Calculated properties

[RPBE//rev-vdW-DF2] NO-covered Si-terminated CoSi2(111), 1.12 nm² surface supercell (remark: not checked against measurements): mean adsorption energy per adsorbate at 0.9 per nm² (negative values mean binding) = -1.03 eV
[r²SCAN+rVV10] polar orthorhombic (Pca21) HfO2 with Nd on 6.25% of the cation sites and compensating vacancies on 1.56% of the O sites, stress-free, one quasi-random Hf30Nd2O63 cell, uniform polarization reversal with the polar and spacer layers swapping roles (remark: not checked against measurements; another path to the same state is lower): polarization reversal barrier = 87.8 meV per formula unit
[RPBE] interfacial Cl in the Cu(111)/Ti-TiN(111) coincidence interface (Ti-terminated TiN), one solute atom per 0.66 nm², with TiN strained -2.4% and -2.4% to fit a 4:3 surface-cell match at 30° rotation (remark: not checked against measurements; an idealized interface, with no sites tried inside the TiN): minimum segregation energy over all sites, relative to a substitutional site in bulk Cu (negative if bound) = -1.01 eV
[DFT-r2SCAN] amorphous In-Ga oxide (In:Ga = 1:1), O atom (bonded to 3 Ga; 2.61 Å from the defect) at an O vacancy holding two H (charge +2; as one H on metal and a hydroxyl; the missing O was bonded to 1 In and 2 Ga; nearest metals In at 2.0 Å, Ga at 2.2 Å, Ga at 2.2 Å, Ga at 3.2 Å and In at 3.3 Å) (remark: not checked against measurements; a learned potential made the glass; the structure isn't a minimum in HSE06; without the cell's charged background, about 0.2 eV higher per unit of positive charge; with the core hole its sign may differ): initial-state chemical shift of the O 1s binding energy from its mean in the defect-free film = 0.02 eV, initial-state O 1s core-level shift (CLS) from the same atom's binding energy in the pristine structure = 0.24 eV